Formula	Space group	Method	Remark	Result
Mn4Co8Ga3Ge	R-3m	r2SCAN	-	magnetic moment on the germanium atom -0.05 Bohr magnetons
AgZrVO5	C2/c	r2SCAN	-	number of electrons in occupied 4d states per Ag atom 9.9; band center ε_4d − E_VBM of occupied Ag states -1.35 eV; number of electrons in occupied 4d states per Zr atom 1.7; band center ε_4d − E_VBM of occupied Zr states -3.87 eV; number of electrons in occupied 3d states per V atom 2.9; band center ε_3d − E_VBM of occupied V states -4.36 eV
AcCo3K2F12	R-3	r²SCAN+U	-	number of electrons in occupied 5f states per Ac atom 0.4; band center ε_5f − EF of occupied Ac states -4.01 eV; number of electrons in occupied 2p states per F atom 5.7; band center ε_2p − EF of occupied F states -3.79 eV
OsLi8O6	P-1	HSE06	-	computed band gap 2.0 eV
Ag2Rb4SbAs	Amm2	r²SCAN+rVV10	-	average Bader volume per Rb atom 30.4 Å^3; average Bader volume per Ag atom 32.4 Å^3; average Bader volume per Sb atom 48.9 Å^3; average Bader volume per As atom 41.0 Å^3
InNb2Ta3	C2/m	r2SCAN	-	⟨q_Bader⟩(Ta) 0.06 e; ⟨q_Bader⟩(Nb) 0.17 e; ⟨q_Bader⟩(In) -0.54 e
CrZnTeO6	P-31c	r2SCAN	-	me* 11.00 m_e
NpRhTlSe3	Cmcm	r²SCAN+rVV10	-	worst-axis ρ0λ 72.9 ×10⁻¹⁶ Ω m²
C6H6Br2O3	C2/c	r²SCAN+rVV10	-	energy above the ground-state hull 215 meV/atom; atomization energy per atom 4.62 eV/atom; ρ 2.34 g/cm3
SmTlSiSe4	P2_1/m	r²SCAN+rVV10	4f levels left out	energy above the ground-state hull 0.0 meV/atom; ρ 6.06 g/cm3; energy of formation including the spin-orbit interaction -1.141 eV/atom
Ba2Si2Te5	Pna2_1	r²SCAN+rVV10	-	electron DOS mass mde 1.0 m_e; Nc at 300 K 2.6e+19 per cm³; energy distance from the lowest conduction band to the next 0.00 eV; hole mass 1.6 m_e; valence band DOS mass 2.2 m_e; effective density of states at the valence band edge at 300 K 8.1e+19 per cm³
LaCuAl2	Cmcm	r2SCAN	-	V/N 21 Å³/atom
CaLa2Rh4Ga3	P-4m2	r2SCAN	-	L* 78; color coordinate a* -2; CIELAB b* 0.00; chroma C* 2
NpPb2AgO8	C2/m	HSE06	-	computed Eg^dir 1.08 eV
C7H7BrN2O	P-1	r²SCAN+rVV10	-	elastic stiffness C44 8.6 GPa; elastic stiffness C55 7.6 GPa; elastic stiffness C66 4.1 GPa; elastic stiffness C14 -1.0 GPa; elastic stiffness C15 -2.4 GPa; elastic stiffness C16 -1.4 GPa
Ca2TeI2	R-3m	r²SCAN+rVV10 shifted to the HSE06 gap	-	n∞ 2.11; ε_inf 4.44; 589 nm refractive index 2.20; long-wavelength refractive-index anisotropy 0.023; birefringence at 589 nm 0.032; Abbe number 16
In2LaSb	P4/mmm	r²SCAN+rVV10	-	small-sphere absorption in water over the 400–700 nm range 18 μm²/μm³; small-sphere absorption in water over the 700–1350 nm range 3.2 μm²/μm³
C5H11IN2OS	P-1	r²SCAN+rVV10	-	effective electron mass along a direction 6° from [010] 2.4 m_e; electron effective mass me* at 21° from the (001) normal 11 m_e; conduction-band effective mass 15° off the bc-plane normal 31 m_e
AlCuTi	P-62m	r2SCAN	-	real part of the dielectric function at 633 nm -0.06; dielectric loss factor ε″ at 633 nm wavelength 23
Ni3Co	I4/mmm	r2SCAN	-	elastic stiffness C11 300 GPa; elastic stiffness C12 190 GPa; elastic stiffness C13 171 GPa; elastic stiffness C33 298 GPa; elastic stiffness C44 148 GPa; elastic stiffness C66 161 GPa
Rb2RhI6O18	R-3	HSE06	-	computed band gap 1.7 eV
KLa5C2Cl10	P21/c	r²SCAN+rVV10	-	average Bader volume per K atom 20.7 Å^3; average Bader volume per La atom 21.5 Å^3; average Bader volume per C atom 15.5 Å^3; average Bader volume per Cl atom 31.1 Å^3
In4La	Imma	r2SCAN	metallic, and in good metals electrons carry most of the heat	B/G 2.18; longitudinal elastic wave velocity (vl) 3.42 km s⁻¹; transverse speed of sound 1.83 km s⁻¹; Debye velocity 2.04 km s⁻¹; θD 203 K; amorphous limit of the lattice thermal conductivity 0.44 W/(m·K)
RhLa5Se4	I4/mmm	r²SCAN+rVV10	metallic, and in good metals electrons carry most of the heat	B/G 2.10; longitudinal elastic wave velocity (vl) 4.21 km s⁻¹; transverse speed of sound 2.27 km s⁻¹; Debye velocity 2.54 km s⁻¹; θD 249 K; amorphous limit of the lattice thermal conductivity 0.53 W/(m·K)